Computed values

Task: estimate the WC result for monoclinic NbTaC (space group P2/m) (remark: doubtful: it includes the strain energy of another functional's geometry).
Answer: energy relative to the Pm order 1.517 meV/atom

Q: What does PBE give for MgZnO2 (space group Pmm2) (P-4m2 order) (remark: doubtful: it includes the strain energy of another functional's geometry)?
A: The energy relative to the Pm order is -0.304 meV/atom.

Q: What does r²SCAN give for monoclinic WHfO5 (space group C2/m) (Cm chemical order, 86% hetero-pairs) (remark: doubtful: it includes the strain energy of another functional's geometry)?
A: The energy relative to the Pm order is -83.99 meV/atom.

Q: What does PET-OMAD-S+D3(BJ) (machine-learned potential) give for InAlAsSb (space group Ima2) (Ima2 order)?
A: The energy relative to the Pm order is -5.579 meV/atom.

Q: What does PBEsol give for ScInAl2N4 (space group P1) (P1 order with 67% unlike pairs) (remark: doubtful: it includes the strain energy of another functional's geometry)?
A: The energy relative to the Pm order is -6.804 meV/atom.

Task: estimate the LDA result for monoclinic ordered Ga0.25Al0.75N (space group Cm) (Cm chemical order, 42% hetero-pairs) (remark: doubtful: it includes the strain energy of another functional's geometry).
Answer: energy relative to the Pm order 0.442 meV/atom

Task: estimate the r2SCAN+rVV10 result for monoclinic ordered InSe0.5S0.5 (space group C2/m) (remark: doubtful: it includes the strain energy of another functional's geometry).
Answer: energy relative to the Pm order 2.484 meV/atom

Task: estimate the PBEsol result for MoSeTe (space group C2/m) (remark: doubtful: it includes the strain energy of another functional's geometry).
Answer: energy relative to the Pm order 9.147 meV/atom